Formula	Space group	System	Theory	Remark	Result
beta-silicon nitride	-	S_N, on the N site with 3 Si neighbours at a mean 1.73 Å, net spin 1 μB at charge 0 and 0 μB at charge -1	HISS	one charge is never the lowest (negative U); such values missed their lab check	vertical optical emission energy, conduction band to defect, charge 0 before capture 0.80 eV; vertical photoionisation energy for electron release from charge state -1 3.63 eV; vertical emission energy for radiative capture of a hole by the defect in charge state -1 3.00 eV; vertical optical transition energy for hole ionization at q = 0 5.83 eV
ordered Hf0.5Zr0.5O2	#7	V_O, on the O site with 2 Hf + 2 Zr neighbours at a mean 2.19 Å, net spin 0 μB at charge 0 and 1 μB at charge -1, in a metastable form at charge 0	DFT-HSE06	the host also self-traps holes; such energies were too low in their lab check	vertical emission energy for radiative capture of a hole by the defect in charge state -1 4.24 eV